First-principles data

[HISS] near-interfacial V_O center in the SiO2 (amorphous)/β-Ga2O3(-201) stack, site with 3 Ga nearest neighbours, 1.0 Å into β-Ga2O3 from interface 1 (remark: one site in one model; a metastable level in HSE06; the same calculation in HSE06 missed its lab check): transition level above valence band of β-Ga2O3 (+2/+1) = 3.29 eV, transition level above valence band of β-Ga2O3 (+1/0) = 2.97 eV